First-principles data

Calculations on the (110) face of PbClBr (Pnma, No. 62) (d$_{slab}$ = 3.9 Å) with HSE06 hybrid DFT yield a theoretical minimum direct band gap of 4.221 eV. With r²SCAN+D3(BJ)-ATM, we obtain for a neutral Zn vacancy (site 6 of 6) in HgZn3S4 (R3m) (48-atom cell, from the pure elements) (remark: doubtful: it includes the strain energy of another functional's geometry) a ΔE$_f$ of 4.26 eV.